magnesium-doped zinc blende ZnS, 4.17 at.% on the cation sublattice, unstressed, disorder represented by a single Zn₄₆Mg₂S₄₈ quasirandom cell
functional: DFT (LDA)
remark: not checked against measurements
a: 5.309 Å

zinc blende ZnO co-doped with 4.17% Na and 4.17% Ga on the cation sites, unstressed, disorder represented by a single Zn₄₄Na₂Ga₂O₄₈ quasirandom cell
functional: DFT (LDA)
remark: not checked against measurements
a: 4.505 Å